Simulation summary

| Formula | Space group | System | Functional | Remark | Result |
|---|---|---|---|---|---|
| 4H-SiC | - | Na dopant on a C site (Na_C), 4H, h-site C, charge +2, 1 unpaired electron, Na relaxed away from the site like an interstitial beside a vacancy, defect density 1e20 cm⁻³, without scattering by free carriers | r2SCAN + T-matrix and Boltzmann transport | this method missed its lab check on dopants that give free carriers; leaves out scattering by the defect's spin or reorientation | mean inverse phonon lifetime at 2 THz from the defect mass difference alone 0.011 ns⁻¹; mean inverse phonon lifetime at 3 THz from the defect mass difference alone 0.057 ns⁻¹; mean inverse phonon lifetime at 4 THz from the defect mass difference alone 0.19 ns⁻¹; mean inverse phonon lifetime at 6 THz from the defect mass difference alone 1.2 ns⁻¹; mean inverse phonon lifetime at 8 THz from the defect mass difference alone 7.1 ns⁻¹; mean inverse phonon lifetime at 12 THz from the defect mass difference alone 6.0 ns⁻¹ |
| HCOOH adsorbed on Ru(10-15) precovered with 2.2 tmm per nm² | - | 1.35 nm² cell, tmm: trimethylenemethane | rev-vdW-DF2 | this method missed its lab check on clean surfaces; the layer rearranges into a lower form than its reference; an adsorbed state may be short-lived; the search may have missed a lower arrangement of the layer | adsorbate binding energy (negative = attractive) -1.28 eV; change in E_ads with respect to the pristine surface (positive = less strongly bound) 0.03 eV |
| an O vacancy near the interface of amorphous La2O3 on amorphous HfO2 | - | 4.5 Å into the amorphous La2O3 from interface 2, at a site bonded to 4 La | HISS | one site in one model; shallow levels aren't counted; a lower structure may be missing | stable charge state at the a-La2O3 VBM 2 e; stable charge state at the CBM of amorphous La2O3 0.00 e |
| the reaction Cu(hfac)2* → Cu(CF3C(O)CC(CF3)O)(hfac)* + H* on Al/Cu-terminated η2-CuAl(001) (axes b < c < a) | - | hfac: hexafluoroacetylacetonate | harmonic transition-state theory on r2SCAN+rVV10//rev-vdW-DF2 | the same calculation in rev-vdW-DF2 missed its lab check on barriers; it probably has a faster way to split; only an estimate, as no saddle converged; further bonds break past the saddle | decadic logarithm of the forward rate coefficient in s⁻¹ at 200 °C 2.4; decadic logarithm of the forward rate coefficient in s⁻¹ at 300 °C 4.2; decadic logarithm of the forward rate coefficient in s⁻¹ at 400 °C 5.6; log10 of the reverse rate coefficient in s⁻¹ per surface site at 300 °C, for unit coverages of the reacting species 2.8; log10 of the reactive sticking probability at 300 °C 0.0 |
| GaSb | F-43m | interstitial beryllium at the 30° Shockley partial with an antimony core, Burgers vector 1/6⟨112⟩, line along ⟨110⟩, glide plane (111), core structure: glide set, with its core atoms paired along the line, one defect per 17.3 Å of line | HSE06 on r2SCAN geometries | not checked against measurements; an electronic state is unsure | stable q (core site, EF − EV = Eg/2) 0.00 e; equilibrium charge state q in the bulk for EF = E_VBM + Eg/2 0.00 e; ε(0/-2) − E_VBM,bulk at the core 0.59 eV |
| β-Si3N4(0001) with 6.0 × 10¹⁴ F/cm² and 6.0 × 10¹⁴ NH/cm² | - | etch step H(g) → H (on the site's own Si), with the surface's N-Si parted (the first reaction of H• near the Si-N back bond (to *NH) of (*N)2(*NH)SiF), in-plane cell area of 1.50 nm² | HSE06-D3(BJ)//r2SCAN+rVV10 | one edge is a state of the slab's back | calculated Eg of the thin slab before reaction, surface states included 5.01 eV; vacuum-aligned HOMO level of the starting slab -6.91 eV; position of the slab's lowest empty level prior to reaction, with the vacuum level set to zero -1.90 eV; calculated gap between the highest occupied and lowest unoccupied levels of the thin slab with adsorbed products, including surface states 1.91 eV |
| wurtzite GaN | P63mc | Zn on Ga's site next to interstitial F, charge -1, spin 1/2, about Cs symmetry, nucleus: Zn with 3 N at 1.95 to 2.02 Å and 1 F at 1.96 Å, part of the defect, 2.91 Å from the atom with the most spin | DD-PBE0 on HSE06 geometries | - | zinc-67 nuclear quadrupole coupling constant (NQCC) 50.6 MHz; Voronoi spin population of the atom 0.003 electrons |
| clean Ge(100)-p(2×2) with buckled dimers | - | C atom (bonded to H and 2 C, and to Ge of the surface) of intact adsorbed RuCp2, surface concentration Γ = 0.78 nm⁻² | HSE06 ΔSCF on r2SCAN+rVV10 geometries | not checked against measurements; partly dissociated, with a bond stretched by over 18% | core-level C 1s binding-energy shift (relative to C bonded to H, 2 C and Ru in gaseous RuCp2) -1.17 eV |
| hydroxylated m-HfO2(-111) surface (OH coverage: 2.3 nm⁻² terminal, 2.3 nm⁻² bridging) | - | band of the bend of OH bonded to two Hf (the 2nd highest in wavenumber of 6 such; one mode per cell) at the reacting site after the step O-H* + TaCl5 → O-TaCl4* + HCl, simulation cell of 1.3 nm² | rev-vdW-DF2 | such values missed their lab check in r2SCAN+rVV10; the product may have lower forms | harmonic frequency 1018 cm-1 |
| bare W(110) | - | F atom (bonded to B, and to W of the surface; one of 3 alike) of intact adsorbed BF3, coverage 0.88 per nm² | RPBE ΔSCF on r2SCAN+rVV10 geometries | its lab check passed, but had no case like this | F 1s binding energy (referenced to the Fermi level, calibrated to one measured line) 686.05 eV |
| single oxygen vacancy flanked by 2 N that substitute for 2 O, near the interface of amorphous SiO2 on amorphous InGaZnO4 | - | within non-crystalline InGaZnO4, 2.2 Å from interface no. 1 | TASK | one site in one model; shallow levels aren't counted | stable charge state at the a-InGaZnO4 VBM 2 e; stable charge state at the CBM of amorphous InGaZnO4 0.00 e |
| Sn on Zn's site near the interface of amorphous Al2O3 on amorphous InGaZn4O7 | - | 2.7 Å into the amorphous InGaZn4O7 from interface 2, at a site bonded to 4 O | HSE06 | one site in one model; the glass itself may hold the carrier; not converged with the cell's size; this method missed its lab check; includes rebonding | ΔQ (+2/0) 21.1 amu^½ Å |
| bare InP(110) | - | band of the rock of CH3 bonded to Si (the 2nd highest in wavenumber of 4 such; 2 modes per cell) at the reacting site after the step SiMe3(NMe2) → SiMe3* + NMe2*, simulation cell of 1.5 nm² | rev-vdW-DF2 | the product may have lower forms | intensity-weighted band center in the harmonic approximation 824 cm-1 |
| gas-phase ion-pair formation e⁻ + Ru(NH2)(hfac)(CO)2 → Ru(NH2)(hfac)(CO)⁻ + CO⁺ + e⁻ | - | hfac: hexafluoroacetylacetonato | ωB97M-V//ωB97X-D3(BJ) | not checked against measurements | thermodynamic threshold (T = 0 K) 13.24 eV |
| aqueous hydrolysis of the silicon–nitrogen bond by H2O in silicon nitride modeled as the Si(NH2)3-NH2 cluster | - | microsolvated by 6 additional waters, in pure water, associative channel | r2SCAN-D4/SMD//B3LYP-D4 | this method missed its lab check; the change with temperature is unreliable; ωB97M-V's Si-N barriers are far below those from measured etch rates | decadic logarithm of the Eyring–Polanyi rate per bond in s⁻¹ at 80 °C in neat water 3.1; decadic logarithm of the Eyring–Polanyi rate per bond in s⁻¹ at 160 °C in neat water 3.3 |
| RhAl | Pm-3m | vacancy-mediated Nb diffusion, substituting for Al, as a complex with a vacant Al site | PBEsol on r2SCAN geometries | not checked against measurements; activation energies built on it missed their lab check | migration energy for three-dimensional diffusion 3.00 eV; E_saddle,max (solute hops) − E_min (solute–vacancy pair) 3.00 eV |
| clean Pt(111) single-crystal surface | - | ordered monolayer of the carboxylic acid C8H8O2 (R-COOH → RCOO* + ½ H2, R = benzyl), 5 molecules/nm², 2 per cell | r2SCAN+rVV10 on rev-vdW-DF2 geometries | not checked against measurements | reaction energy per molecule relative to the uncoated surface and gas-phase molecules (negative = favorable) -0.75 eV; work function of the bare surface 5.84 eV |
| anatase (TiO2) | - | N dopant on an O site (N_O), spin magnetic moments of 1 and 0 μB in charge states 0 and -1, respectively | r²SCAN | one charge is never the lowest (negative U); the host also self-traps holes; such barriers missed their lab check, and real ones can be far lower | Marcus barrier height for hole trapping at the defect with charge -1 0.00 eV |
| a Si dangling bond (backed by three O) with As in place of the Si near the interface of SiO2 on Si0.75Ge0.25(001) strained to Si | - | 3.6 Å into the amorphous SiO2 from interface 2 | HSE06 | one site in one model; not checked against measurements | passivation reaction energy (negative if exothermic) exchanging atoms with grey As and Si (Fermi level at mid-gap of Si0.75Ge0.25) 1.78 eV |
| Ge dangling bond (backed by three O) with added OH near the interface of GeO2 on Ge(001) | - | within non-crystalline GeO2, 3.6 Å from interface no. 2 | HSE06 | one site in one model; shallow levels aren't counted; a lower structure may be missing | stable defect charge state q from VBM to CBM of Ge 0.00 e |
| α-cristobalite SiO2(101) with 4.9 single silanols per nm² | - | band of the Ge-O stretch of OH bonded to Ge (one mode per cell) at the reacting site before the step Ge-O-H* + Hf(NMe2)4 → Ge-O-Hf(NMe2)3* + HNMe2 (earlier: GeCl4 binds at O-H and loses Cl as HCl, then H2O replaces the grafted group's Cl with OH, releasing HCl (three times)), 1.6 nm² cell | r2SCAN+rVV10 | such values missed their lab check in r2SCAN+rVV10 | harmonic frequency 732 cm-1; harmonic wavenumber with deuterium substituted for hydrogen 719 cm-1 |
| solid Zr(C5Me5)2H2 | - | molecular lattice, space group P21212, primitive-cell Z = 8 | rev-vdW-DF2 | this method missed its lab check on differences between like compounds; this functional's sublimation energies depend on the pseudopotentials | static energy of sublimation ΔE_sub, phonons and molecular vibrations excluded 123.7 kJ mol⁻¹; ΔH_subl at 298 K (est., static energy less 2RT) 118.7 kJ mol⁻¹; cohesive energy of the crystal relative to unrelaxed molecules 127.5 kJ mol⁻¹; negative of the intramolecular strain energy in the crystal -3.9 kJ mol⁻¹ |
| O-deficient site (V_O) with 2 H added, close to the a-ZrO2/a-SiO2 interface | - | within non-crystalline ZrO2, 0.3 Å from interface no. 1 | r²SCAN | one site in one model; not checked against measurements | energy released on binding 2 free H atoms at constant charge +1 4.67 eV; energy released on binding 2 free H atoms at constant charge 0 5.37 eV; energy released on binding 2 free H atoms at constant charge -1 5.45 eV; energy released on binding 2 free H atoms at constant charge -2 5.80 eV; binding energy of 2 H relative to free atoms (positive = bound), with the Fermi level at the conduction band minimum of amorphous ZrO2 5.80 eV |
| Si(100)-(2×1), with one OH and one H on each dimer, and every OH on the same side of the row | - | surface Si atom (bonded to 3 Si, and to Si of the adsorbate; 1.5 Å below the adsorbate-free surface's top heavy atom) beside reacted SiCl2 (turned into Cl2HOSi (with OH from the slab, on Si)), coverage 0.85 per nm² | r2SCAN+rVV10 | the surface is metastable, as it has a lower form; other products may be lower | shortest Si–Si bond length 2.36 Å; largest bonded Si–Si distance 2.41 Å; bond distance r(Si–Si) to the adsorbate 2.34 Å |
| amorphous Hf0.5Zr0.5O2 on amorphous SiO2 | - | O atom (bonded to 3 Zr at 2.00 to 2.22 Å; 2.2 Å from the defect's centre; 5.2 Å into the amorphous Hf0.5Zr0.5O2 from the interface) at an O vacancy (charge -2; 5.6 Å into the amorphous Hf0.5Zr0.5O2 from the interface) in a stack | PBEsol ΔSCF on HSE06 geometries | atoms' shifts narrowly missed their lab check; one small model of the interface; includes a wider rearrangement of the stack | XPS binding-energy shift of O 1s from the same atom's defect-free value -0.45 eV; initial-state O 1s binding energy shift relative to the same atom in the defect-free structure -0.25 eV; final-state contribution to the O 1s core-level shift relative to the same atom without the defect -0.20 eV |
| HfSe2-supported SnSSe layer (S-Sn-Se upward) in AbC AcB registry | - | stacking notation starts at the bottom, capitals mark anions, common in-plane lattice imposed on the layers | rev-vdW-DF2 | not checked against measurements; rough, as the gap is nearly or fully closed | potential step ΔV (upper minus lower vacuum) 302.6 mV; interlayer shear mode of rigid layers 15.6 cm-1; rigid-layer breathing mode frequency 29.3 cm-1 |
| GaAs | - | Ag dopant on a Ga site (Ag_Ga), charge -1, spin 1/2, about C1 symmetry, nucleus: Ga with 4 As at 2.43 to 2.47 Å, 2.43 Å from the atom with the most spin | PBEsol on HSE06 geometries | sensitive to the k-mesh | Voronoi spin population of the atom 0.010 electrons |
| amorphous indium zinc oxide with an atomic In:Zn ratio of 1:3 | - | Zn atom (bonded to 4 O; 3.24 Å from the defect) (the higher in coupling of 2 such) at an O vacancy with one H 2.2 Å away (charge -1; as H on metal; the missing O was bonded to 1 In and 3 Zn; the metals nearest to the vacant site are Zn at 1.6 Å, In at 1.9 Å, Zn at 2.1 Å, Zn at 2.2 Å and Zn at 3.2 Å) | HSE06 on r2SCAN geometries | such values missed their lab check; a learned potential made the glass; the structure isn't a minimum in HSE06; it may ionize in a larger cell; metals trap two of the electrons, and in HSE06 such forms are almost never as stable as charge +1 | ⁶⁷Zn C_Q -18.8 MHz |
| TiAl3 | I4/mmm | Os on Al's site, the lowest of the inequivalent sites, rich limits set by the pure elements or spontaneous vacancies, ignoring other compounds | RPBE on r2SCAN geometries | not checked against measurements | heat of solution of bulk osmium at the Ti-rich limit -0.04 eV; heat of solution of bulk osmium at the Al-rich limit 0.48 eV |
| CH2 adsorbed on Mo(110) already carrying 12.5 CO adsorbates per square nanometre | - | A = 1.12 nm² | rev-vdW-DF2 | - | minimum adsorbate–surface C–Mo distance 2.12 Å; minimum adsorbate–surface H–Mo distance 2.02 Å; max. C-H bond length (adsorbate) 1.15 Å |
| a Ge vacancy with added 2 H near the interface of pseudomorphic Si0.5Ge0.5 on Si(001) | - | 3.5 Å into the Si0.5Ge0.5 from interface 1 | HSE06 | one site in one model; this method missed its lab check | a_iso (73Ge, atom with the most spin, q = -1) -207.3 MHz |
| carbon diffusion along the Σ5 (210)[001] symmetric tilt grain boundary in fcc iridium | - | - | r²SCAN | this method missed its lab check | substitutional C energy relative to the most stable C site there 0.40 eV; interstitial C energy relative to the most stable C site there 0.00 eV |